an As dangling bond (backed by one As, one Ga and one In) with S in place of the As near the interface of Al2O3 on As-terminated In0.5Ga0.5As(001) (interface 1 (Al₂O₃ on the upper As-terminated In₀.₅Ga₀.₅As(001) face), 0.9 Å into the In₀.₅Ga₀.₅As) was studied in r2SCAN (remark: one site in one model; shallow levels aren't counted), where its stable charge state for EF from EV to EC in In₀.₅Ga₀.₅As equals 0.00 e.
Intact adsorbed NH3 on clean (110) surface of molybdenum (coverage = 0.89/nm2) was studied in r2SCAN on r2SCAN+rVV10 geometries, where its work function of the adsorbate-covered surface equals 3.91 eV.
HfO₂ (polar orthorhombic Pca2₁) doped with Sr on 3.12% of the cation sublattice and charge-balanced by vacancies on 1.56% of O sites ((001) layer biaxially strained by +1%, one Hf₃₁SrO₆₃ quasirandom cell, no configurational averaging) was studied in r2SCAN+rVV10, where its unit-cell volume per cation site equals 33.83 Å³, its mean polar displacement of the anions from their fluorite sites equals 0.272 angstrom and its mean of the two in-plane normal stresses (positive in tension) equals 4.4 GPa.
the reaction Nb(CH3O)* → Nb* + CH3O* on Si-terminated NbSi2(10-12) was studied in rev-vdW-DF2 (remark: the surface itself rearranges; a much lower path may exist; an earlier saddle may be higher), where its Nb–O distance in the transition state, breaking bond equals 2.70 angstrom, its modulus of the imaginary harmonic frequency of the transition structure on a rigid slab equals 30 cm^-1, its net charge on the adsorbate at the saddle point (Bader partitioning) equals -0.13 e and its ZPE correction to Ea,fwd equals 0.00 eV.
Within r2SCAN ΔSCF on r2SCAN+rVV10 geometries, an F atom (bonded to W; one of 3 alike) of intact adsorbed WF6 on a-Al₂O₃ (7.2 F/nm²) (coverage = 0.90/nm2) (remark: not checked against measurements; one small patch, and a learned potential made the glass; the surface is metastable, as it has a lower form; a bond of the surface opens; less sure, as electrons probably drifted into a level that the hole pulls down) is found to have a F 1s XPS chemical shift referenced to the F atom bonded to W in the free WF₆ molecule of -0.99 eV and a screening contribution to the F 1s binding energy shift with respect to F bound to W in gaseous WF₆ of -1.06 eV.
interstitial fluorine in amorphous indium zinc oxide (In:Zn = 1:3) (site where it relaxes to a fluoride ion in charge state -1, F coordinated to two Zn atoms at 1.96 and 2.31 Å, EF at the CBM, relative to ½F₂) was studied in DD-PBE0 (remark: a learned potential made the glass; not checked against measurements; one site in one model), where its energy required to form the defect in charge state -1 equals -2.77 eV.
Within r2SCAN, the Σ25 (710)[001] symmetric tilt grain boundary in diamond-cubic Si is found to have a shortest Si-Si distance of 2.30 angstrom.
Within PBE0-D3(BJ)//ωB97X-D3(BJ), the gas-phase dissociative electron attachment e⁻ + WCl5(SMe2) → WCl4(SMe2)⁻ + Cl (remark: not checked against measurements) is found to have a thermochemical threshold at 0 K of 0.68 eV.
Within scalar-relativistic LDA, an isolated system of one neutral antimony atom and one neutral mercury atom (collision: head-on, energy: CM frame, electronic state: lowest found) (remark: not checked against measurements) is found to have a classical turning point at 1 eV of 2.188 angstrom, a classical turning point at 3 eV of 2.025 angstrom, a classical turning point at 10 eV of 1.794 angstrom, a classical turning point at 30 eV of 1.554 angstrom, a classical turning point at 100 eV of 1.279 angstrom and a classical turning point at 300 eV of 1.029 angstrom.
An interstitial P atom in monoclinic gallium sesquioxide was studied in DD-RSH-CAM (remark: a lower state may be missing; an unsure finite-size correction; the host's gap may be too wide; this method missed its lab check), where its ε(5+/3+) − Ev equals 3.76 eV and its Ec − ε(5+/3+) equals 1.98 eV.
Within RPBE on PBEsol geometries, Zr_Ru at the prismatic ⟨a⟩ edge dislocation in elemental ruthenium (Ru) [P6₃/mmc, #194] (dislocation with 1/3⟨11-20⟩ Burgers vector on the (11̄00) slip plane, line sense along [0001], supercell length 8.5 Å per defect along the line) (remark: the same calculation in r2SCAN missed its lab check in other metals) is found to have a segregation energy to the dislocation, sign chosen so that positive means attraction of 2.21 eV.
The band of the Si-O stretch of OH bonded to Si (mixed with the bend of OH bonded to Si; motion of the slab's own bonds; 3 modes per cell) at the reacting site before the step O-H* + SiMe2(NMe2)2 → O-SiMe(NMe2)2* + CH4 on alpha-cristobalite SiO₂ (101) surface carrying 4.9 × 10¹⁴ single silanols/cm² (lateral cell size 1.6 nm²) was studied in rev-vdW-DF2 (remark: not checked against measurements), where its out-of-plane IR intensity per cell equals 290 km/mol.
Within PBEsol + Boltzmann transport, Al-terminated L12 Al3Sc(100) with one adsorbed H atom per cell (surface area per cell: 134 Å²) (remark: the same calculation in r2SCAN missed its lab check on pure metals) is found to have a drift-momentum loss fraction 1 − p on electron scattering (specular = 0) of 0.114, a Δρ·d per surface, thick-film limit of 3.05 μΩ cm nm, a diffuse scattering cross section per defect of 12.8 Å² and an increase in ρt over the clean surface, normalized to 1 defect per nm² of 3.40 μΩ cm nm.
Within LAK on r2SCAN geometries, an O atom (bonded to 2 In, 1 Ga and 1 Zn; 3.86 Å from the defect) at an O vacancy holding two H (charge 0; as two H on metals; the missing O was bonded to 1 In, 1 Ga and 2 Zn; nearest metals In at 1.9 Å, Ga at 2.0 Å, Zn at 2.1 Å, Zn at 2.2 Å and Zn at 3.6 Å) in amorphous In-Ga-Zn oxide (In:Ga:Zn = 2:1:1) (remark: such values missed their lab check; a learned potential made the glass; the sign means little, as η is near 1) is found to have a ¹⁷O C_Q of 3.95 MHz.
A Zn atom (bonded to 3 O; 3.10 Å from the defect) at an O vacancy (charge 0; the missing O was bonded to 1 In and 2 Ga; nearest metals Ga at 1.5 Å, Ga at 1.6 Å, In at 2.3 Å, Zn at 3.1 Å and Ga at 3.4 Å) in amorphous indium gallium zinc oxide with an atomic ratio of In:Ga:Zn = 1:1:2 was studied in HSE06 on r2SCAN geometries (remark: such values missed their lab check; a learned potential made the glass), where its electric quadrupole interaction constant C_Q(⁶⁷Zn) equals 53.3 MHz.
Within harmonic transition-state theory on r2SCAN+rVV10//rev-vdW-DF2, the reaction cyclo[CCHCHCHCHCH]* → cyclo[CCCHCHCHCH]* + H* on Al-terminated Al₃Ti(110) (remark: the same calculation in rev-vdW-DF2 missed its lab check on barriers) is found to have a log10 of the rate constant of the forward reaction in s⁻¹ at 200 °C of 4.8, a log10 of the rate constant of the forward reaction in s⁻¹ at 300 °C of 6.2, a log10 of the rate constant of the forward reaction in s⁻¹ at 400 °C of 7.2 and a log10 of the site-normalized backward rate constant in s⁻¹ at unit coverages, 300 °C of 8.5.